Calculations on Fe1 Re3 Ti4 in Im3̄m, cubic with PET-OMAD-S (machine-learned potential) yield a V/N of 14 Å3/atom.
Calculations on rutile GeO₂ in P4₂/mnm, tetragonal (biaxially strained by -0.5% in the (001) plane) with rigid-ion Morse (force field) yield an E_strain of 0.744 meV per atom and an average of the two in-plane principal stresses (tension taken as positive) of -2.571 GPa.